Calculated properties

[r²SCAN] Ca6Sn2NCl (Fm-3m): B0 = 46 GPa
[r2SCAN, with independent particles] Re2Al (I4/mmm): k (film, λ = 193 nm) = 2.81, n (film, λ = 193 nm) = 1.73, thickness giving an optical density (OD) of 3 at a wavelength of 193 nm = 38 nm
[r²SCAN] Ga4Bi3Sb (I-42m): modulus of rigidity (G) = 27 GPa, Young's modulus E = 67 GPa
[r2SCAN+rVV10] YTe2 (Immm): modulus of rigidity (G) = 24 GPa, Young's modulus E = 62 GPa
[r²SCAN] MgHf2N3 (Immm): polarization contrast in reflectance at 633 nm = 82 points, average interband ε2 from 800 to 2500 nm = 0.5, mean absorption cross section per unit volume of a small sphere in water at wavelengths from 700 to 1350 nm = 20.3 μm² per μm³, mean absorption cross section per unit volume of a small sphere in water at wavelengths from 400 to 700 nm = 21.2 μm² per μm³
[r2SCAN's bands and phonons, by Fröhlich's formula] SrAu2O4 (I4_1/a): Fröhlich polaron coupling constant (electron or hole, whichever is larger) = 2.6
[r2SCAN+U] WOF3 (P212121) (remark: without scattering by spins): lattice thermal conductivity along the a axis at 300 K from the Boltzmann transport equation with r2SCAN+U = 1.87 W/m-K, κ_lat,b (300 K, BTE, r²SCAN+U) = 2.88 W/m-K, c-axis lattice thermal conductivity at 300 K from the Boltzmann transport equation with r2SCAN+U = 2.48 W/m-K, phonon thermal conductivity κph in the direction where it is highest, from the Boltzmann equation with r2SCAN+U at 300 K = 2.88 W/m-K, directionally averaged isotopically pure lattice thermal conductivity κ_lat at 300 K from the Boltzmann transport equation with r²SCAN+U = 2.42 W/m-K
[Boltzmann equation in r2SCAN+U] Mg15NiO16 (P4/mmm): mean phonon Γ/ω at 300 K (r2SCAN+U BTE) = 0.75 %